Q: What does r2SCAN give for Ti2VIr [P42/mmc]?
A: The G-modulus is 75.1 GPa, the tensile modulus is 200 GPa, the Poisson ratio (ν) is 0.33, the crystallographic density D_x is 9.48 g cm⁻³, the hydrostatic bulk modulus is 198 GPa and the universal elastic anisotropy (A_U) is 0.29.

Task: estimate the r2SCAN result for Pd₅Sn [Cmme, orthorhombic].
Answer: G-modulus 47.6 GPa, tensile modulus 131 GPa, Poisson ratio (ν) 0.37, crystallographic density D_x 11.5 g cm⁻³, hydrostatic bulk modulus 173 GPa and universal elastic anisotropy (A_U) 1.4

In experiments on Na5P3O10 (phase not stated), the density is 2.55 g/cm³.
Task: estimate the r2SCAN result for Na5P3O10 [C2/c].
Answer: G-modulus 24.2 GPa, tensile modulus 61.3 GPa, Poisson ratio (ν) 0.26, crystallographic density D_x 2.64 g cm⁻³, hydrostatic bulk modulus 41.8 GPa and universal elastic anisotropy (A_U) 0.82

Q: What does r2SCAN give for SmNi₉In₂ [P4/mbm, tetragonal]?
A: The G-modulus is 68.7 GPa, the tensile modulus is 179 GPa, the Poisson ratio (ν) is 0.31, the crystallographic density D_x is 9.30 g cm⁻³, the hydrostatic bulk modulus is 154 GPa and the universal elastic anisotropy (A_U) is 0.12.